{"formula": "GeO2", "sg": "P4_12_12, no. 92", "xc": "PW91", "remark": "doubtful: it includes the strain energy of another functional's geometry", "ΔE (vs. Fd-3m phase) [meV per atom]": -138.7}
{"formula": "spinel V2AlO4", "sg": "Fd-3m, no. 227", "case": "starting from the Imma phase", "xc": "DFT (PBEsol)", "remark": "not the ground state; doubtful", "ΔE (vs. Fd-3m phase) [meV per atom]": -0.05}
{"formula": "SnO2", "sg": "P3_221, no. 154", "xc": "DFT (PBE)", "ΔE (vs. Fd-3m phase) [meV per atom]": -120.2}
{"formula": "SnS2", "sg": "Pa-3, no. 205", "xc": "PET-OMat-S+D3(BJ) (machine-learned potential)", "ΔE (vs. Fd-3m phase) [meV per atom]": 202.9}